Task: estimate the r2SCAN+rVV10//rev-vdW-DF2 result for CH3CH2O adsorbed on Ru(0001) precovered with 1.9 (MeCp) per nm² (1.59 nm² cell) (remark: the same calculation in rev-vdW-DF2 missed its lab check on clean surfaces; the clean surface's cell may differ in width).
Answer: change in adsorption energy relative to the clean surface (positive = weaker binding) 0.13 eV